First-principles data

[transition-state theory on r2SCAN+rVV10] methylated amorphous SiO2 (a model of SiOCH), with 2.8 Si-CH3 and 1.4 OH per nm², SiH3Cl adsorbed, 1.45 nm² cell, gas at 10 Pa (remark: not checked against measurements; one patch of a glass that a learned potential made; the slab may have a lower form): log₁₀ of the equilibrium fractional surface coverage of the undissociated molecule at 250 °C, reactions excluded = -7.8